| crystal | symmetry | case | theory | surface energy per unit area [J m⁻²] |
|---|---|---|---|---|
| BaCa2Sn | Cmcm | (110) surface, 9.5 Å film | DFT-r2SCAN | 0.69 |
| tetragonal Ga2 V1 Zn1 (100) surface | I-4m2 | film thickness 9.1 Å | PET-OMat-S (machine-learned potential) | 1.53 |